Calculated properties

tetragonal Al₂GeSe (space group I-42d, #122), at 600 K by r2SCAN → phonon thermal conductivity 10 W/m·K, lattice thermal conductivity κ_pure of isotopically pure material 10 W/m·K, κph with boundary scattering for 100 nm grains 5.4 W/m·K, lattice thermal diffusivity 6.0 mm²/s, constant-volume heat capacity 1.70 MJ/(m³ K), heat-capacity-weighted anharmonic linewidth (% of frequency) 1.9